{"compound": "Pt13Ni3", "space_group": "Amm2", "system": "neutral Pt vacancy (site 6 of 7), 32-atom cell, Ni-rich", "method": "MACE-MPA-0 (machine-learned potential)", "formation energy [eV]": 1.14}